Crystal; System; Method; Remark; ΔE relative to the polar Pca2_1 phase [meV per formula unit]
Pbcn-phase Hf0.5Zr0.5O2:Mo (Mo on 12.5% of cation sites) with compensating cation vacancies on 6.25% of cation sites; stress-free, one quasi-random Zr14Hf12Mo4O64 cell; r2SCAN meta-GGA; not checked against measurements; -13.9
Ge-substituted tetragonal ZrO2 (P42/nmc) with a dopant cation fraction of 12.5% and dopant clustering on neighboring sites; stress-free, Zr28Ge4O64 cell; DFT (PBEsol); the same calculation in r2SCAN+rVV10 missed its lab check; -2.3
monoclinic (P21/c) Hf0.5Zr0.5O2 with W on 12.5% of the cation sites and compensating vacancies on 6.25% of the cation sites; stress-free, one quasi-random Zr14Hf12W4O64 cell; r2SCAN+rVV10; "not checked against measurements; the polar phase is strongly distorted"; -55.1
antipolar orthorhombic Pbca HfO2 with 6.25% uncompensated O vacancies on the O sites; stress-free, Hf32O60 cell; HSE06 on r2SCAN+rVV10 geometries; not checked against measurements; -13.3
Ce-substituted HfO2 with the tetragonal P42/nmc structure and an Ce cation fraction of 12.5%; stress-free, one quasi-random Hf28Ce4O64 cell; HSE06 on r2SCAN+rVV10 geometries; "the same calculation in r2SCAN+rVV10 missed its lab check; the tetragonal cell is distorted, and is tetragonal only on average"; 45.2
antipolar orthorhombic Pbca Hf0.75Zr0.25O2 with 4.69% uncompensated O vacancies on the O sites; stress-free, one quasi-random Hf24Zr8O61 cell; DFT (PBEsol); not checked against measurements; -15.8
antipolar orthorhombic (Pbca) Hf0.5Zr0.5O2 with V on 12.5% of the cation sites and charge-compensating vacancies on 3.12% of the cation sites; stress-free, one quasi-random Zr14Hf13V4O64 cell; DFT-LDA; not checked against measurements; 12.5
non-polar Pbcn phase of Hf0.5Zr0.5O2 with 12.5% of the cations replaced by Lu and 12.5% by Nb; stress-free, one quasi-random Hf12Zr12Lu4Nb4O64 cell; DFT (PBEsol); not checked against measurements; 64.1